Computed values

orthorhombic PbKIF2 [#63] was studied in r2SCAN, where its electron density-of-states effective mass equals 0.94 mₑ, its effective conduction band density of states (300 K) equals 2.3e+19 cm⁻³, its energy of the next conduction band above the lowest one equals 0.56 eV, its hole effective mass mh* equals 1.1 mₑ, its mdh* equals 6.1 mₑ and its hole effective density of states (Nv) at 300 K equals 3.8e+20 cm⁻³.

Within r2SCAN+rVV10, triclinic C17H16F2O2 [#2] is found to have an electron density-of-states effective mass of 6.2 mₑ, an effective conduction band density of states (300 K) of 3.9e+20 cm⁻³, an energy of the next conduction band above the lowest one of 0.08 eV, a hole effective mass mh* of 8.3 mₑ, a mdh* of 7.0 mₑ and a hole effective density of states (Nv) at 300 K of 4.6e+20 cm⁻³.

Within r2SCAN+rVV10, monoclinic Na2Mg2(C2O4)3·2H2O [#14] is found to have an electron density-of-states effective mass of 12 mₑ, an effective conduction band density of states (300 K) of 1e+21 cm⁻³, an energy of the next conduction band above the lowest one of 0.00 eV, a hole effective mass mh* of 7.1 mₑ, a mdh* of 9.9 mₑ and a hole effective density of states (Nv) at 300 K of 7.9e+20 cm⁻³.

monoclinic AlFeCuO4 [#4] was studied in r2SCAN+U, where its electron density-of-states effective mass equals 8.5 mₑ, its effective conduction band density of states (300 K) equals 6.3e+20 cm⁻³, its ΔE to next CB (same spin) equals 0.00 eV, its hole effective mass mh* equals 32 mₑ, its mdh* equals 23 mₑ and its hole effective density of states (Nv) at 300 K equals 2.8e+21 cm⁻³.

Within r2SCAN+U, Ba2FeOsO6 [R-3m] is found to have an electron density-of-states effective mass of 5.8 mₑ, an effective conduction band density of states (300 K) of 3.5e+20 cm⁻³, a ΔE to next CB (same spin) of 0.03 eV, a ΔE from CBM to opposite-spin CBM of 0.43 eV, a hole effective mass mh* of 2.5 mₑ and a mdh* of 5.5 mₑ.

Within r2SCAN+U, Li3CrCl6 [R-3] is found to have an electron density-of-states effective mass of 8.7 mₑ, an effective conduction band density of states (300 K) of 6.4e+20 cm⁻³, a ΔE to next CB (same spin) of 0.00 eV, a ΔE from CBM to opposite-spin CBM of 1.31 eV, a hole effective mass mh* of 7.7 mₑ and a mdh* of 11 mₑ.

NaPtAtO6 [P312] was studied in r2SCAN, where its electron density-of-states effective mass equals 1.3 mₑ, its effective conduction band density of states (300 K) equals 3.8e+19 cm⁻³, its energy of the next conduction band above the lowest one equals 2.31 eV, its hole effective mass mh* equals 3.1 mₑ, its mdh* equals 9.1 mₑ and its hole effective density of states (Nv) at 300 K equals 6.9e+20 cm⁻³.

Within r2SCAN, Eu3B2S6 [C2/c] is found to have an electron density-of-states effective mass of 0.36 mₑ, an effective conduction band density of states (300 K) of 5.4e+18 cm⁻³, a ΔE to next CB (same spin) of 0.49 eV, a ΔE from CBM to opposite-spin CBM of 0.57 eV, a hole effective mass mh* of 49 mₑ and a mdh* of 21 mₑ.

Within r2SCAN+rVV10, cubic AgBaP [#198] is found to have an electron density-of-states effective mass of 2.0 mₑ, an effective conduction band density of states (300 K) of 7.3e+19 cm⁻³, an energy of the next conduction band above the lowest one of 0.00 eV, a hole effective mass mh* of 0.94 mₑ, a mdh* of 4.6 mₑ and a hole effective density of states (Nv) at 300 K of 2.5e+20 cm⁻³.

Within r2SCAN+rVV10, tetragonal ZnK2GeS4 [#82] is found to have an electron density-of-states effective mass of 0.45 mₑ, an effective conduction band density of states (300 K) of 7.7e+18 cm⁻³, an energy of the next conduction band above the lowest one of 1.30 eV, a hole effective mass mh* of 1.0 mₑ, a mdh* of 1.0 mₑ and a hole effective density of states (Nv) at 300 K of 2.6e+19 cm⁻³.

α-dimagnesium diphosphate was studied in r2SCAN, where its electron density-of-states effective mass equals 0.48 mₑ, its effective conduction band density of states (300 K) equals 8.4e+18 cm⁻³, its energy of the next conduction band above the lowest one equals 2.08 eV, its hole effective mass mh* equals 3.6 mₑ, its mdh* equals 4.3 mₑ and its hole effective density of states (Nv) at 300 K equals 2.2e+20 cm⁻³.

trigonal MoWTe2Se2 [#156] was studied in r2SCAN+rVV10, where its electron density-of-states effective mass equals 2.0 mₑ, its effective conduction band density of states (300 K) equals 7.3e+19 cm⁻³, its energy of the next conduction band above the lowest one equals 0.25 eV, its hole effective mass mh* equals 1.2 mₑ, its mdh* equals 1.6 mₑ and its hole effective density of states (Nv) at 300 K equals 5.1e+19 cm⁻³.